When Hg4Ge23 (Pm-3n) is calculated with r2SCAN+rVV10, the shear modulus is 49 GPa and the Young's modulus is 118 GPa.

We ran r²SCAN on Ti2TaNb2O7(PO4)3 (P2/c) and found that its shear modulus is 75 GPa and its Young's modulus is 187 GPa.

When the Ti-Fe-Ir-Al compound TiFeIrAl (F-43m) is calculated with r²SCAN, the shear modulus is 145 GPa and the Young's modulus is 359 GPa.

We ran r2SCAN+rVV10 on barium calcium beryllium oxide (Ba2CaBeO4) (P2_1/c) and found that its shear modulus is 30 GPa and its Young's modulus is 80 GPa.

We ran r2SCAN+rVV10 on Cs3Sc6S10 (Pm) and found that its shear modulus is 25 GPa and its Young's modulus is 62 GPa.

We ran r2SCAN+U on In2 Ni4 O12 Rh1 Sb1 (R3) and found that its shear modulus is 70 GPa and its Young's modulus is 186 GPa.

We ran r²SCAN on Al3 Sb1 Te6 (P-31c) and found that its shear modulus is 6 GPa and its Young's modulus is 16 GPa.

We ran r²SCAN on Ca8 Co1 Nb1 O39 Rb1 Sb1 Ta9 Tl3 (P1) and found that its shear modulus is 38 GPa and its Young's modulus is 98 GPa.

When Zr2GeSiTe2 (P-4m2) is calculated with PBEsol, the shear modulus is 50 GPa and the Young's modulus is 121 GPa.

When cesium palladium rhodium oxide (CsPd2Rh2O8) (Cmcm) is calculated with r²SCAN, the shear modulus is 24 GPa and the Young's modulus is 62 GPa.

When strontium niobium oxide (Sr2Nb4O7) (I4/mmm) is calculated with r²SCAN, the shear modulus is 96 GPa and the Young's modulus is 244 GPa.

We ran r2SCAN+rVV10 on Cd1 In1 Sb1 Te1 (Pmn2_1) and found that its shear modulus is 17 GPa and its Young's modulus is 46 GPa.

When the Zr-Ga compound ZrGa2 (Imma) is calculated with r²SCAN, the shear modulus is 76 GPa and the Young's modulus is 189 GPa.

We ran PBEsol on Ba1 La2 O1 S1 Sn1 (P4/nmm) and found that its shear modulus is 29 GPa and its Young's modulus is 75 GPa.

We ran r2SCAN+rVV10 on mercury zinc beryllium telluride (HgZn2BeTe4) (P-4m2) and found that its shear modulus is 23 GPa and its Young's modulus is 61 GPa.

When AcCuTeSe (P21/c) is calculated with r2SCAN+rVV10, the shear modulus is 31 GPa and the Young's modulus is 78 GPa.